Calculated properties

In experiments on CaCu (α, Pnma), the density is 3.52 g/cm³ (X-ray diffraction). DFT-PBEsol predicts that CaCu [P6_3/mmc] has a density of 3.349 g/cm³, a mean distance to the nearest neighbour of 2.691 Å, a lattice constant a of 4.126 Å, a lattice constant c of 13.94 Å and a mean distance from the Ca site to its 6 nearest neighbours of 3.000 Å.